Simulation summary

When Ni at the Σ3 (111)[1-10] symmetric tilt grain boundary in bcc Mo (one solute atom per 0.69 nm²) is calculated with RPBE (remark: only its sign in r2SCAN was checked against measurements), the Rice-Wang ΔW_sep per solute, no solute migration to a better surface site after cleavage (< 0 embrittling) is 0.21 eV.